DFT results

Crystal  Symmetry  Theory  Result
monoclinic KMoRbSe$_4$  No. 11  r2SCAN with spin–orbit coupling  valence spin splitting 0.00 meV; valence spin splitting coefficient α 0.00 eV Å; conduction spin splitting 0.00 meV; conduction spin splitting coefficient α 0.00 eV Å
tetragonal As$_2$CeO$_8$Sr  No. 82  r2SCAN with spin–orbit coupling  valence spin splitting 0.00 meV; conduction spin splitting 49 meV
C16H16O2  P21/c  r2SCAN with spin–orbit coupling  valence spin splitting 0.00 meV; valence spin splitting coefficient α 0.00 eV Å; conduction spin splitting 0.00 meV; conduction spin splitting coefficient α 0.00 eV Å
BaPdO3  P63cm  r2SCAN with spin–orbit coupling  valence spin splitting 0.00 meV; conduction spin splitting 0.00 meV
orthorhombic C$_2$H$_5$ClZn  No. 61  r2SCAN with spin–orbit coupling  valence spin splitting 0.00 meV; valence spin splitting coefficient α 0.00 eV Å; conduction spin splitting 0.00 meV; conduction spin splitting coefficient α 0.00 eV Å
MgTlSb  Pnma  r2SCAN with spin–orbit coupling  valence spin splitting 0.00 meV; valence spin splitting coefficient α 0.00 eV Å; conduction spin splitting 0.00 meV; conduction spin splitting coefficient α 0.00 eV Å
BaAsS3  P21/c  r2SCAN with spin–orbit coupling  valence spin splitting 0.00 meV; valence spin splitting coefficient α 0.00 eV Å; conduction spin splitting 0.00 meV; conduction spin splitting coefficient α 0.00 eV Å
rhombohedral gallium oxide (Ga$_2$O$_3$)  No. 148  r2SCAN with spin–orbit coupling  valence spin splitting 0.00 meV; valence spin splitting coefficient α 0.00 eV Å; conduction spin splitting 0.00 meV; conduction spin splitting coefficient α 0.00 eV Å
Rb3Ca2PaSe6  C2/m  r2SCAN with spin–orbit coupling  valence spin splitting 0.00 meV; valence spin splitting coefficient α 0.00 eV Å; conduction spin splitting 0.00 meV; conduction spin splitting coefficient α 0.00 eV Å
orthorhombic AsSeSi  No. 52  r2SCAN with spin–orbit coupling  valence spin splitting 0.00 meV; valence spin splitting coefficient α 0.00 eV Å; conduction spin splitting 0.00 meV; conduction spin splitting coefficient α 0.00 eV Å
SrCdF4  I41/a  r2SCAN with spin–orbit coupling  valence spin splitting 0.00 meV; valence spin splitting coefficient α 0.00 eV Å; conduction spin splitting 0.00 meV; conduction spin splitting coefficient α 0.00 eV Å
rhombohedral RbSbSn  No. 160  r2SCAN with spin–orbit coupling  valence spin splitting 70 meV; valence spin splitting coefficient α 1.1 eV Å; conduction spin splitting 0.00 meV; conduction spin splitting coefficient α 0.43 eV Å
ZnHfN2  I41/amd  r2SCAN with spin–orbit coupling  valence spin splitting 0.00 meV; valence spin splitting coefficient α 0.00 eV Å; conduction spin splitting 0.00 meV; conduction spin splitting coefficient α 0.00 eV Å
orthorhombic (NH$_4$)$_2$Mg$_3$(SO$_4$)$_3$(OH)$_2$·2H$_2$O  No. 36  r2SCAN with spin–orbit coupling  valence spin splitting 0.00 meV; conduction spin splitting 0.00 meV
monoclinic C$_7$H$_6$N$_4$O$_2$  No. 14  r2SCAN with spin–orbit coupling  valence spin splitting 0.00 meV; valence spin splitting coefficient α 0.00 eV Å; conduction spin splitting 0.00 meV; conduction spin splitting coefficient α 0.00 eV Å
monoclinic CdO$_{12}$P$_4$Sr  No. 14  r2SCAN with spin–orbit coupling  valence spin splitting 0.00 meV; valence spin splitting coefficient α 0.00 eV Å; conduction spin splitting 0.00 meV; conduction spin splitting coefficient α 0.00 eV Å
SrYNpO6  P-31c  r2SCAN with spin–orbit coupling  valence spin splitting 0.00 meV; valence spin splitting coefficient α 0.00 eV Å; conduction spin splitting 0.00 meV; conduction spin splitting coefficient α 0.00 eV Å
needle-like SrHfSe3  Pnma  r2SCAN with spin–orbit coupling  valence spin splitting 0.00 meV; valence spin splitting coefficient α 0.00 eV Å; conduction spin splitting 0.00 meV; conduction spin splitting coefficient α 0.00 eV Å
hexagonal AlLa$_3$S$_7$Zn  No. 173  r2SCAN with spin–orbit coupling  valence spin splitting 28 meV; valence spin splitting coefficient α 0.33 eV Å; conduction spin splitting 0.00 meV
trigonal Bi$_2$CaMg$_2$  No. 164  r2SCAN with spin–orbit coupling  valence spin splitting 0.00 meV; valence spin splitting coefficient α 0.00 eV Å; conduction spin splitting 0.00 meV; conduction spin splitting coefficient α 0.00 eV Å
tetragonal BaH$_4$Zn  No. 141  r2SCAN with spin–orbit coupling  valence spin splitting 0.00 meV; valence spin splitting coefficient α 0.00 eV Å; conduction spin splitting 0.00 meV; conduction spin splitting coefficient α 0.00 eV Å
orthorhombic digallium pentatelluride (Ga$_2$Te$_5$)  No. 36  r2SCAN with spin–orbit coupling  valence spin splitting 97 meV; valence spin splitting coefficient α 1.4 eV Å; conduction spin splitting 7 meV; conduction spin splitting coefficient α 0.22 eV Å
NaLi2AsF6  R3  r2SCAN with spin–orbit coupling  valence spin splitting 2 meV; conduction spin splitting 6 meV; conduction spin splitting coefficient α 0.08 eV Å
C17H14ClNO2  P-1  r2SCAN with spin–orbit coupling  valence spin splitting 0.00 meV; valence spin splitting coefficient α 0.00 eV Å; conduction spin splitting 0.00 meV; conduction spin splitting coefficient α 0.00 eV Å
trigonal As$_2$Ba$_2$Sr  No. 164  r2SCAN with spin–orbit coupling  valence spin splitting 0.00 meV; valence spin splitting coefficient α 0.00 eV Å; conduction spin splitting 0.00 meV; conduction spin splitting coefficient α 0.00 eV Å
triclinic C$_{10}$H$_{18}$O$_4$  No. 2  r2SCAN with spin–orbit coupling  valence spin splitting 0.00 meV; valence spin splitting coefficient α 0.00 eV Å; conduction spin splitting 0.00 meV; conduction spin splitting coefficient α 0.00 eV Å
tetragonal Ba$_4$Se$_3$Te  No. 139  r2SCAN with spin–orbit coupling  valence spin splitting 0.00 meV; valence spin splitting coefficient α 0.00 eV Å; conduction spin splitting 0.00 meV; conduction spin splitting coefficient α 0.00 eV Å
Rb2AgYF6  P21/c  r2SCAN with spin–orbit coupling  valence spin splitting 0.00 meV; valence spin splitting coefficient α 0.00 eV Å; conduction spin splitting 0.00 meV; conduction spin splitting coefficient α 0.00 eV Å
Na4Ge2Te5  P-1  r2SCAN with spin–orbit coupling  valence spin splitting 0.00 meV; valence spin splitting coefficient α 0.00 eV Å; conduction spin splitting 0.00 meV; conduction spin splitting coefficient α 0.00 eV Å
Na8SnSi6O18  R-3m  r2SCAN with spin–orbit coupling  valence spin splitting 0.00 meV; valence spin splitting coefficient α 0.00 eV Å; conduction spin splitting 0.00 meV; conduction spin splitting coefficient α 0.00 eV Å
monoclinic Al$_2$Na$_2$S$_3$Se  No. 5  r2SCAN with spin–orbit coupling  valence spin splitting 23 meV; valence spin splitting coefficient α 0.19 eV Å; conduction spin splitting 0.00 meV
monoclinic LiO$_2$RbSn  No. 12  r2SCAN with spin–orbit coupling  valence spin splitting 0.00 meV; valence spin splitting coefficient α 0.00 eV Å; conduction spin splitting 0.00 meV; conduction spin splitting coefficient α 0.00 eV Å